Calculated properties

HfTi2Fe2OsAl6 in Cm by HISS => alloy formation enthalpy from the Imm2 parent compounds HfTi2Os3Al6 and HfTi2Fe3Al6 -11.08 meV/atom